Calculated properties

formula; space group; theory; d_NN(C–H) [Å]; d_NN(C–O) [Å]; d_NN(O–N) [Å]; C–C nearest-neighbor distance [Å]; d_NN(K–O) [Å]
monoclinic C6H2KN3O7; P21/m; r²SCAN+rVV10; 1.08; 1.23; 1.23; 1.37; 2.65